{"compound": "Cu3ZnGa2", "space_group": "P4/mmm, No. 123", "method": "PET-OMat-S (machine-learned potential)", "energy of formation [eV/atom]": 0.0}